Formula	Symmetry	System	Functional	Result
PtZrGe	F-43m	-	DFT-LDA	lowest zone-centre optic mode frequency (negative when imaginary) 180.7 1/cm; average high-frequency dielectric constant 17.15; orientationally averaged refractive index in the long-wavelength limit 4.141; Δn (n_e − n_o) 0.000
ScPd3	Pm-3m	on the lattice of TiPd3	PET-OMAD-S (machine-learned potential)	lowest zone-centre optic mode frequency (negative when imaginary) 159.1 1/cm
Al2CuTi	P4/mmm	-	r2SCAN meta-GGA	lowest zone-centre optic mode frequency (negative when imaginary) 161.5 1/cm; phonon-limited in-plane resistivity ρ_ab at 300 K 14.23 μΩ cm; 300 K lattice-scattering resistivity along c 24.09 μΩ cm; electron-phonon coupling strength λ 0.337; electron mean free path at 300 K 7.762 nm
Cu3Pt	Pm-3m	uniaxial strain ∥ [001]: +1.2%	PET-OMat-S (machine-learned potential)	lowest zone-centre optic mode frequency (negative when imaginary) 133.7 1/cm